Computed values

dissociation of NbCl₄(NCO) into NbCl₃(NCO) and Cl in the gas phase; B2GP-PLYP-D3(BJ)//ωB97X-D3(BJ) (remark: not checked against measurements); D_0 3.14 eV
the gas-phase dissociation GeBrI → GeI + Br; CCSD(T)//ωB97X-D3(BJ) (remark: not checked against measurements); D_0 3.29 eV